Simulation summary

[r2SCAN+rVV10] HfO₂ + 12.5 at.% Gd (cation basis), orthorhombic Pbca, antipolar, with 3.12% of O sites empty to balance the dopant charge, on a (111) polar-phase template at +2% epitaxial strain, in its own energetically favored orientation, one Hf₂₈Gd₄O₆₂ quasirandom configuration: effective coordination number of Gd = 6.7, mean interatomic distance from Gd to its bonded neighbors = 2.327 Å, effective coordination number of Hf = 6.5, mean interatomic distance from Hf to its bonded neighbors = 2.135 Å, effective coordination number of O = 3.3, mean interatomic distance from O to its bonded neighbors = 2.148 Å